DFT results

* Mg2AgAlS4 (I-42m): LDA E_form -1.19 eV/atom
* stannite-type CuMn2InSe4 (I-42m): HSE06 E_form -0.82 eV/atom
* Sn2SiGe5 (Cm): HSE06 E_form 0.10 eV/atom
* YNi3Ga2 (Cmmm): PBEsol E_form -0.56 eV/atom
* Cd2Mg2S3Se (Pmm2): TM E_form -1.00 eV/atom
* K2AuAs (Cmcm): HSE06 E_form -0.56 eV/atom
* ScCuIn (F-43m): WC E_form -0.30 eV/atom
* Zr4GaSnN2 (P-6m2): WC (remark: doubtful: it includes the strain energy of another functional's geometry) E_form -1.27 eV/atom
* Rb2Na2HfTe4 (C222): r2SCAN E_form -1.15 eV/atom
* LaScMo10 (I4/mmm): r2SCAN E_form 0.19 eV/atom
* SrCr2Sb2 (P-3m1): PBEsol E_form -0.02 eV/atom
* Sn3SiS4Te4 (P1): rVV10 E_form -0.25 eV/atom
* GaAl3N2P2 (P3m1): RPA@r2SCAN E_form -0.66 eV/atom
* TaNb3C4 (Pm-3m): MACE-MPA-0 (machine-learned potential) E_form -0.57 eV/atom
* NaLiSe (F-43m): r2SCAN E_form -1.31 eV/atom
* BaAgCuAs2 (I-4m2): r2SCAN E_form -0.55 eV/atom